Computed values

When the NbTa2Ge6(001) surface in C222, no. 21 (film thickness 6.8 Å) is calculated with PET-OMAD-S (machine-learned potential), the surface energy is 1.8 J m⁻². We ran DFT-PBEsol on the nickel diarsenide(001) surface in C2/c, no. 15 (film thickness 7.9 Å) and found that its surface energy is 1.1 J m⁻². When the zinc silicon nitride(11-20) surface in R3m, no. 160 (film thickness 9.3 Å) is calculated with DFT-r2SCAN (remark: doubtful: it includes the strain energy of another functional's geometry), the surface energy is 1.2 J m⁻². We ran PET-OMat-S (machine-learned potential) on the (010) surface of Mn2PAs in Pmc21 (5.9 Å film) and found that its surface energy is 1.8 J m⁻². We ran MACE-MPA-0 (machine-learned potential) on the SnMg2Li(010) surface in Cm, no. 8 (film thickness 10.0 Å) and found that its surface energy is 0.6 J m⁻². When the Al5N2P2As(11-20) surface in R3m, no. 160 (film thickness 7.1 Å) is calculated with RPBE (remark: doubtful: it includes the strain energy of another functional's geometry), the surface energy is 0.2 J m⁻². We ran PET-OMat-S (machine-learned potential) on the BiInBa2(010) surface in Amm2, no. 38 (film thickness 8.0 Å) and found that its surface energy is 0.5 J m⁻². When the AlIn2As3(11-20) surface in P3m1, no. 156 (film thickness 4.3 Å) is calculated with DFT (LDA) (remark: doubtful: it includes the strain energy of another functional's geometry), the surface energy is 0.6 J m⁻².